DFT results

At the GGA-PBEsol level, SrSb in P-62m (remark: doubtful: the k-mesh, or the interpolation on it, may be too coarse) shows a lowest zone-centre optic mode frequency (negative when imaginary) of 25.12 cm-1. According to rev-vdW-DF2, AlB2-type NbB2 has an average DOS within approximately ±0.2 eV of the Fermi level of 0.345 states/eV per atom and an average Fermi velocity of 8.159 10⁵ m/s. At the r²SCAN level, Zr2InN MAX phase shows a volume per atom of 17 Å³/atom. At the SevenNet-l3i5 (machine-learned potential) level, Na2BeO2 in I4/mmm shows a ΔH_f of -1.8 eV/atom.